Simulation summary

| Formula | Symmetry | Case | Theory | Electronic DOS in a window of about ±0.4 eV centered on the Fermi energy [states/eV per atom] |
|---|---|---|---|---|
| Mo4Co2CuNi | Pmm2 | 1 + 1 superlattice | r²SCAN+rVV10 | 0.773 |
| V$_{4}$PdIn | Cmmm | - | r²SCAN | 0.862 |